Q: What does DFT-PBEsol give for CoCuAl (P3m1, no. 156) (in the CoAgAl lattice)?
A: The net spin moment is 0.43 μB per atom.

Task: estimate the DFT-PBE result for Pb2BiNbO6 (Amm2, no. 38) (-2% uniaxial deformation along [001]).
Answer: maximum first-shell bond length around niobium 1.926 Å and mean strain normal to the load axis 0.356 %

Q: What does DFT (r2SCAN) give for vacancy-ordered double perovskite Rb2PtI6 (biaxially strained by +3% in the (001) plane)?
A: The elastic strain energy is 2.816 meV per atom and the ⟨σ∥⟩ (tension positive) is 0.328 GPa.

Task: estimate the SCAN result for KCuAgI3 (Pmm2).
Answer: computed energy band gap 1.99 eV